Computed values

Calculations on TaMo (Cmmm) with r2SCAN yield a cell parameter a of 3.225 Å, a cell length b of 4.668 Å, a c-axis length of 4.450 Å, a ρ of 13.73 g/cm^3 and an average nearest-neighbor distance of 2.748 Å.

Calculations on GeSi5 (I-4m2) (-2.25% biaxial strain in the (001) plane) with PBE yield a strain along the (001) plane normal of 1.657 %.